Simulation summary

Calculations on a Zn atom (bonded to 4 O at 1.95 to 2.06 Å) in a-InGaZnO (In:Ga:Zn = 1:3:6) (defect-free, melt-quenched sample 8) with HSE06 on r2SCAN geometries (remark: such values missed their lab check; a learned potential made the glass) yield a C_Q(⁶⁷Zn) of 8.9 MHz. Calculations on a Zn atom (bonded to 4 O; 3.26 Å from the defect) at an O vacancy holding one H (charge +1; as H on metal; the missing O was bonded to 5 Zn; nearest metals Zn at 1.9 Å, Zn at 2.3 Å, Zn at 2.3 Å, Zn at 2.4 Å and Zn at 2.7 Å) in a-GaZnO (Ga:Zn = 1:5) with LAK on r2SCAN geometries (remark: such values missed their lab check; a learned potential made the glass) yield a C_Q(⁶⁷Zn) of 30.2 MHz. With HSE06 on r2SCAN geometries, we obtain for a Zn atom (bonded to 3 O; to 4 O without the defect; 3.34 Å from the defect) at an O vacancy holding one H (charge +1; as H on metal; the missing O was bonded to 1 Ga and 3 Zn; nearest metals Zn at 1.7 Å, Zn at 2.3 Å, Zn at 2.5 Å, Zn at 2.6 Å and Ga at 3.3 Å) in a-GaZnO (Ga:Zn = 1:2) (remark: such values missed their lab check; a learned potential made the glass; includes a lasting rearrangement of the glass) a C_Q(⁶⁷Zn) of 57.2 MHz.